[r2SCAN+rVV10] (110) surface of silicon with every outermost atom terminated by a single fluorine atom, etch step (*Si)(*SiF)SiF2 + H(g) → (*Si)SiHF2 + *SiF• (H• breaking the Si-Si chain bond; once the site has reacted with 1 F2), in-plane cell area of 1.25 nm² (remark: its k-points omit Γ, so the gap may be too wide): computed initial thin-slab band gap including surface states = 2.02 eV, computed E_gap (thin slab, incl. surface states, products adsorbed) = 1.03 eV